First-principles data

| Crystal | Symmetry | System | expt. | Method | Static dielectric constant |
|---|---|---|---|---|---|
| chalcopyrite LiInTe2 | - | +2.4% biaxial strain in (110), no Poisson relaxation | unstrained LiInTe2 (tetragonal, I-42d): static permittivity = 7.9 | r2SCAN+D3(BJ) | 9.2 |
| CsK2AsO4 | I-42m | - | - | r2SCAN+D4 | 10.1 |
| La2YAlO6 | R-3 | - | - | PBEsol | 29.9 |
| NaTlCdS2 | C2/m | - | - | r2SCAN | 14.9 |